Crystal	Symmetry	Case	Functional	Remark	Result
Pt	Fm-3m	bound vacancy–sulfur pair, S adjacent to 8 Pt	DFT-r2SCAN	run without spin, though r2SCAN would give the crystal moments; rough, from a coarse k-mesh	defect relaxation volume 3.6 Å^3
4H-SiC	P63mc	C on Si's site next to S on C's site, in its lowest form at each charge	DD-r2SCAN	not checked against measurements	defect relaxation volume in charge state +1 at E_F = E_VBM 1.9 Å^3; relaxation volume in charge state +1 with the Fermi level at the conduction band minimum 2.4 Å^3; formation energy shift per percent of tensile biaxial (001) strain, q = +1, at E_F = E_V -143 meV/%; strain derivative of the defect formation energy for uniaxial stress along [100] (tensile strain positive), charge state +1, E_F at the VBM, minimum over defect orientations -101 meV/%; strain coefficient of the formation energy (tension positive) for uniaxial loading along [100] with free lateral relaxation, most positive over orientations, charge +1, Fermi level at E_V 31 meV/%
quartz (SiO2)	P3221	Zr-for-Si substitution neighboring a F-for-O substitution (Zr_Si–F_O), energetically preferred configuration in each charge state	DD-r2SCAN	not checked against measurements	defect relaxation volume in charge state -1 at E_F = E_VBM 32.8 Å^3; relaxation volume in charge state -1 with the Fermi level at the conduction band minimum 12.1 Å^3; formation energy shift per percent of tensile biaxial (001) strain, q = -1, at E_F = E_V -146 meV/%; strain derivative of the defect formation energy for uniaxial stress along [100] (tensile strain positive), charge state -1, E_F at the VBM, minimum over defect orientations -123 meV/%; strain coefficient of the formation energy (tension positive) for uniaxial loading along [100] with free lateral relaxation, most positive over orientations, charge -1, Fermi level at E_V 2 meV/%
monoclinic ZrO2	P21/c	Mg on Zr's site next to Nb on Zr's site, in its lowest form at each charge	DD-r2SCAN	not checked against measurements	defect relaxation volume in charge state -1 at E_F = E_VBM -3.2 Å^3; relaxation volume in charge state -1 with the Fermi level at the conduction band minimum -3.5 Å^3; formation energy shift per percent of tensile biaxial (001) strain, q = -1, at E_F = E_V 78 meV/%; first derivative of the defect formation energy with respect to tensile strain, [100] uniaxial stress, q = -1, Fermi level pinned at the top of the valence band -18 meV/%